First-principles data

At the r2SCAN+SOC level, orthorhombic RbK2Tl2Cl5 (Immm) shows a r2SCAN+SOC band gap of 3.40 eV.
According to r2SCAN, cubic FrTlF3 (Fm-3m) has a m*_DOS (electrons) of 1.8 m_0, a N_c at 300 K of 6.2e+19 cm^-3, a gap to the next-higher conduction band of 3.26 eV, an effective mass of holes of 1.0 m_0, a valence band DOS mass of 3.4 m_0 and a N_v at 300 K of 1.6e+20 cm^-3.
According to r2SCAN, Hf2Ru5GaSi2 (P4/mbm) has a theoretical bandgap of 0.00 eV.
According to r2SCAN, orthorhombic Eu3VO6 (Cmc2_1) has a D(E_F) of 0.96 per eV per atom.
At the r2SCAN level, monoclinic Ca2Pt2Sn3 (C2/m) shows a Pt 5d orbital occupancy per atom of 9.2, an E_F-referenced center of mass of the occupied Pt 5d partial DOS of -3.57 eV, a Sn 5s orbital occupancy per atom of 1.5, an E_F-referenced center of mass of the occupied Sn 5s partial DOS of -7.71 eV, a Sn 5p orbital occupancy per atom of 3.0 and an E_F-referenced center of mass of the occupied Sn 5p partial DOS of -3.31 eV.
At the r2SCAN+SOC level, monoclinic C6H8O2 (C2/m) shows a spin splitting of the valence band of 0.00 meV, a valence-band spin-splitting coefficient α of 0.00 eV Å, a spin-splitting energy ΔE (CB) of 0.00 meV and a conduction-band spin-splitting coefficient α of 0.00 eV Å.
At the r2SCAN level, monoclinic La3PdZn (C2/m) shows an E_form of -0.45 eV per atom.
According to r2SCAN+rVV10, monoclinic AuSn3As (C2/m) has an absorption cross section per unit volume of a small sphere in water from 400 to 700 nm of 14 μm²/μm³ and an absorption cross section per unit volume of a small sphere in water from 700 to 1350 nm of 5.2 μm²/μm³.